Task: estimate the r2SCAN+rVV10 result for a bilayer of α-In2Se3-type Ga2Te3 (fourfold side up) on α-In2Se3-type Ga2Te3 (fourfold side down) with its upper layer shifted 5/12 of the cell's long diagonal from AbBcA AbCcA stacking (sites lettered from the bottom, anions in capitals, AbBcA BcAaB is at 1/3) (remark: not checked against measurements; a layer's own planes slip at some shifts, so it may keep its form only by symmetry).
Answer: E − E(AbBcA BcAaB) 1.91 meV per unit cell and interlayer separation measured between the facing planes of atoms 3.315 Å

Q: What does LDA give for a bilayer of α-In2Se3-type Al2Te3 (fourfold side up) on α-In2Se3-type Al2Te3 (fourfold side down) in AbBcA AbCcA stacking (sites labeled bottom to top, uppercase for anions and lowercase for cations) (remark: not checked against measurements)?
A: The E − E(AbBcA BcAaB) is 94.12 meV per unit cell and the interlayer separation measured between the facing planes of atoms is 4.111 Å.